Computed values

Formula & Symmetry & Case & Functional & Calculated smallest direct gap [eV] \\
\hline
Y₃ScO₆ & R3 & +0.8% uniaxial strain along [0001] & revM11 & 11.71 \\